DFT results

According to HSE12, beta-TeO<sub>3</sub> has a calculated minimum direct energy gap of 3.614 eV.
At the hybrid DFT (HSE06) level, Mg<sub>4</sub>HgSSe<sub>4</sub> [R3m] shows a calculated minimum direct energy gap of 1.706 eV.